DFT results

DFT (r2SCAN) gives triclinic Hg₃STe₂ [P1] (remark: doubtful: a label or description may not fit the structure that was computed) an energy relative to the C2 order with 38% unlike pairs of 2.279 meV/atom.